Calculated properties

amorphous oxide with a metal composition of In:Ga:Zn = 3:2:1, Zn atom (bonded to 5 O; 3.02 Å from the defect) at an O vacancy holding one H (charge -1; as H on metal; the missing O was bonded to 1 In, 1 Ga and 2 Zn; nearest metals Ga at 1.8 Å, Zn at 1.8 Å, In at 2.4 Å, Zn at 2.4 Å and Ga at 2.6 Å) | r²SCAN (remark: not checked against measurements; a learned potential made the glass; it may ionize in a larger cell; metals trap two of the electrons, and in HSE06 such forms are almost never as stable as charge +1; without the cell's charged background, about 0.2 eV higher per unit of positive charge; with the core hole its sign may differ) | Zn 1s BE shift (initial state only) vs. mean Zn BE of the defect-free film: -0.11 eV | initial-state Zn 1s core-level binding energy shift relative to the same atom in the defect-free structure: -0.06 eV
Zn-segregated Mo(110)/3C-SiC(111) coincidence interface, Si-terminated, one solute atom per 0.84 nm², matched at 6:5 surface cells, rotated by 19.5°, SiC strained by 2.3% and 0.2% | r²SCAN (remark: this method missed its lab check; an idealized interface, with no sites tried inside the SiC; includes a transfer of charge that parted faces wouldn't have) | ΔW_sep per solute atom (Rice-Wang), solute on the SiC fracture surface, negative for embrittlement: -1.01 eV | solute effect on work of separation, ΔW_sep per unit area, solute on the SiC cleavage surface: -0.19 J m⁻²
a-Ga₂O₃, O atom (bonded to 3 Ga; 2.83 Å from the defect) at an O vacancy holding two H (charge +2; as one H on metal and a hydroxyl; the missing O was bonded to 3 Ga; nearest metals Ga at 1.7 Å, Ga at 2.1 Å, Ga at 2.9 Å, Ga at 3.3 Å and Ga at 3.4 Å) | r²SCAN (remark: not checked against measurements; a learned potential made the glass; without the cell's charged background, about 0.2 eV higher per unit of positive charge; with the core hole its sign may differ) | O 1s BE shift (initial state only) vs. mean O BE of the defect-free film: 0.49 eV | initial-state O 1s core-level binding energy shift relative to the same atom in the defect-free structure: 0.01 eV
single Ga atom adsorbed on the distorted bare (100) surface of cubic TaN | RPBE (remark: the same calculation in r2SCAN+rVV10 missed its lab check on barriers; a soft, vacancy-free slab, unlike the real crystal) | surface migration energy by the hopping mechanism, easiest direction: 0.346 eV | activation energy for surface diffusion by hopping, second-lowest-barrier direction: 0.415 eV
ZrO₂ (polar orthorhombic Pca2₁) doped with Zn on 3.12% of the cation sublattice and charge-balanced by vacancies on 1.56% of O sites, (111) film at 0% biaxial strain, one quasi-random Zr31ZnO63 cell, uniform polarization reversal with the polar and spacer layers swapping roles | r2SCAN+rVV10 | anion switching displacement relative to the cations (mean): 0.545 Å | average dynamical charge per anion along the switching path: -1.97 e
V(110)/w-Al₀.₇₅Sc₀.₂₅N(0001)/V(110) capacitor in short circuit, 8 cation planes thick, ordered alloy with zigzag chains of the rarer cation, bcc V strained to fit the film, single domain | PBEsol on r2SCAN+rVV10 geometries (remark: not checked against measurements; the electrode is strained by up to 5.3%; an interface reacted) | out-of-plane internal field E_int in the film (positive if parallel to the polarization): 2.9 MV/cm
reaction Co(tmeda)Cl* + Al(C2H5)3Cl* → Co(tmeda)(C2H5)Cl* + Al(C2H5)2Cl* on Al/Co-terminated CoAl(110), tmeda: tetramethylethylenediamine | harmonic transition-state theory on r2SCAN+rVV10//rev-vdW-DF2 (remark: the same calculation in rev-vdW-DF2 missed its lab check on barriers; the energy of spin polarization is rev-vdW-DF2's; the program warned about an electronic state; may be too high, as its change with spin is borrowed; only an estimate, as no saddle converged; the slab's lower magnetic state isn't used) | log10 of the forward rate constant in site⁻¹ s⁻¹ at 200 °C and unit coverages: -12.4 | log10 of the forward rate constant in site⁻¹ s⁻¹ at 300 °C and unit coverages: -8.0 | log10 of the forward rate constant in site⁻¹ s⁻¹ at 400 °C and unit coverages: -4.9 | log10 of the reverse rate coefficient in s⁻¹ per surface site at 300 °C, for unit coverages of the reacting species: -5.4
rearranged form of amorphous Si3N4 with F and NH, one impact of a neutral 25 eV Br atom, incident along the normal, aimed at a point 0.1 Å from the highest Si atom, on a line that passes 0.69 Å from F 0.6 Å above the top and 0.10 Å from Si 0.8 Å below the top, slab at 0 K, depths below the host's highest atom, negative above it | r2SCAN molecular dynamics (remark: one trajectory, not a mean; a learned potential made the glass) | projectile depth after 46.8 fs: -0.89 Å | projectile depth after 62.8 fs: -0.28 Å | projectile depth after 103.3 fs: 0.13 Å | projectile depth after 144.4 fs: 0.01 Å | projectile depth after 185.3 fs: -0.38 Å | projectile depth after 225.3 fs: -0.82 Å
bixbyite Y₂O₃, Hf-on-Y substitution (HfY), on the Y site with 6 O neighbours at a mean 2.28 Å, net spin 0 μB at charge +1 and 1 μB at charge 0, in a metastable form at charge +1 | HSE06 (remark: from an extrapolated curve; such values missed their lab check) | Franck–Condon energy E_FC in final charge state 0, from the ground-state geometry of initial charge state +1: 1.29 eV | electron–phonon coupling strength (Huang–Rhys factor) in charge state 0, from the geometry of charge state +1: 35
TiC (Fm-3m, No. 225), (211) slab, 15.9 Å slab, relaxed in the 1×1 cell, a cut that shares one atomic plane's atoms between the two sides, with C outermost on one side and Ti on the other, on the side cut with Ti outermost, for the C atom 0.66 Å below the outermost atom | r²SCAN (remark: may depend on the slab's thickness; r2SCAN probably overstates the clean faces' magnetism; the clean faces are a reconstruction, which may need heat to form) | outward displacement from the ideal bulk position: 0.06 Å | magnitude of the lateral shift from the unrelaxed bulk position: 0.01 Å | q_Bader: -1.84 e | minimum C-Ti distance: 2.025 Å | magnetic moment on the atom: 0.05 Bohr magnetons
gaseous GaMe2(vinyl), name: dimethyl(vinyl)gallium | G0W0@ωB97X-D3(BJ)//ωB97X-D3(BJ) (remark: not checked against measurements) | binding energy of occupied level 2, counted from the highest, with levels of like energy grouped: 10.2 eV | binding energy of occupied level 3, counted from the highest, with levels of like energy grouped: 13.1 eV | binding energy of occupied level 4, counted from the highest, with levels of like energy grouped: 13.7 eV | binding energy of occupied level 5, counted from the highest, with levels of like energy grouped: 14.0 eV | binding energy of occupied level 6, counted from the highest, with levels of like energy grouped: 14.2 eV | binding energy of occupied level 7, counted from the highest, with levels of like energy grouped: 15.6 eV
one F atom on free-standing graphene with a six-atom hole (one ring) whose 6 rim atoms are replaced by N | transition-state theory on RPBE-D3(0) on r2SCAN+rVV10 geometries (remark: not checked against measurements; rough, by a factor of ten or more; no tunnelling) | log10 of the rate constant in s⁻¹ for crossing the barrier through the sheet from the landing site at 25 °C: 4.2 | log10 of the rate constant in s⁻¹ for crossing the barrier through the sheet from the landing site at 400 °C: 9.6